Computed values

Calculations on the (0001) facet of Nb₃Ta₄ [R3̄m] (d_slab = 13.2 Å) with r²SCAN yield a surface energy γ of 2.86 J/m^2.
Calculations on a substitutional Bi impurity at the Sn site in kesterite SnCu₂BeSe₄ (sublattice concentration 1/4) with SG4 yield a substitution energy of 1.01 eV.
Calculations on a neutral Sn self-interstitial in SnZnKCs [P2₁/m] (relative to the pure elements, supercell of 32 atoms) with vdW-DF2 (remark: doubtful: it includes the strain energy of another functional's geometry) yield a defect formation energy of 1.55 eV.
Calculations on a neutral In-on-Ni antisite defect in In₂Cu₂NiRhZr₂ [P4̄m2] (32-atom simulation cell) with r²SCAN yield an average outward movement of the atoms coordinating the defect site of 0.142 Å and a max. displacement of host atoms of 0.147 Å.
Measurements on undoped GeS2 (phase not stated) find a band gap of 3.4 eV. Calculations on a substitutional Bi impurity at the S site in germanium disulfide [I4̄2d] (sublattice concentration 1/20) with r²SCAN yield a computed widest gap in the density of states around EF of 0.935 eV and a computed electronic gap between occupied and empty levels of 0.935 eV.
With r2SCAN+D3(BJ), we obtain for Hf3ZrS8 [Cm] a formation enthalpy of -1.88 eV atom⁻¹.
Calculations on Ti substituting for Cr in RbCdCrCl6 [P312] (1 in 6) with PET-OMat-S (machine-learned potential) yield a substitution energy of -2.06 eV.
With WC, we obtain for the (100) facet of AlFeLa₂O₆ [I4/m] (d_slab = 5.4 Å) (remark: not the ground state; doubtful: it includes the strain energy of another functional's geometry) a surface energy γ of 1.18 J/m^2.
With r²SCAN, we obtain for TiZr₃Hf₃N₈ [R3̄m] a unit-cell parameter a of 6.340 Å and a c-axis length of 15.62 Å.
Calculations on V₃ZrN₄ [Pm3̄m] with PBEsol+DMFT yield a max. long-lived d moment (PM state) of 0.915 μB, a largest unscreened (instantaneous) d-shell local moment of 1.937 μB and a quasiparticle mass renormalization of 2.217.
Calculations on GaRh₂V [I4/mmm] with r²SCAN yield a formation enthalpy of -0.62 eV atom⁻¹.
Calculations on MnPtSe4 [P2/m] with DFT-LDA yield a largest local spin magnetic moment μ_spin of 2.856 μB.
Calculations on a substitutional Mn impurity at the Fe site (next to 8 Fe) in AlFe₅ [C2/m] (sublattice concentration 1/20) with HSE (remark: doubtful: it includes the strain energy of another functional's geometry) yield a substitution energy of 0.81 eV.
Calculations on Ni2CuAuTe8 [C2/m] with MACE-MPA-0 (machine-learned potential) yield a bulk modulus B0 of 22 GPa.
With GGA-PBEsol, we obtain for the (110) facet of AlTlFr₂F₆ [Fm3̄m] (d_slab = 12.9 Å) a computed Eg^dir of 4.718 eV.
Calculations on ordered Rb₀.₅K₀.₅N₃ [I422] with HSE yield a ρ of 2.375 g/cm³, a mean nearest-neighbor separation of 1.649 Å, a unit-cell parameter a of 6.273 Å, a c-axis length of 7.414 Å, an average distance from K to its 8 nearest neighbors of 3.073 Å and an average distance from Rb to its 8 nearest neighbors of 3.073 Å.
With PBEsol+DMFT, we obtain for WMo2Al [P42/mmc] a max. long-lived d moment (PM state) of 0.032 μB and a largest unscreened (instantaneous) d-shell local moment of 1.749 μB.
With HSE06+D3(BJ), we obtain for a substitutional As impurity at the Te site (next to 3 Ta) in W₃TaSe₆Te₂ [P3m1] (sublattice concentration 1/6) a substitution energy of 0.66 eV.
Calculations on a substitutional Mn impurity at the Pt site in L12 AlPt₃ (sublattice concentration 1/24) with r2SCAN+rVV10 yield a substitution energy of -0.82 eV.
With GGA-PBEsol, we obtain for the (110) facet of TlEr [Pm3̄m] (d_slab = 5.3 Å) (remark: doubtful) a density of electronic states g(E) within roughly 0.2 eV on either side of the Fermi level of 4.205 states/eV per atom.
With HSE06+D3(BJ), we obtain for ZrVSe4 [P2/m] (remark: doubtful: it includes the strain energy of another functional's geometry) a formation enthalpy of -1.12 eV atom⁻¹.
With HSE, we obtain for CsScS2 [R3m] a formation enthalpy of -1.88 eV atom⁻¹.
Calculations on the (001) facet of VGe [P2₁3] (d_slab = 7.2 Å) with PET-OMat-S (machine-learned potential) yield a surface energy γ of 1.50 J/m^2.
Calculations on the (101) surface of Ni5Cu [P4/mmm] (7.2 Å film) with GGA-PBEsol yield an E_vac − EF of 4.70 eV.